First-principles data

- amorphous SiO2 with 4.1 OH/nm², RuO4 adsorbed on a full inhibitor layer of butanoic acid (bound by nPrCOOH + OH* → C4H7O2* + H2O; 3.4 per nm²), 1.45 nm² cell: HSE06-D3(BJ)//r2SCAN+rVV10 (remark: not checked against measurements; one patch of a glass that a learned potential made; the slab has a lower form) molecular adsorption energy (negative if bound) -0.54 eV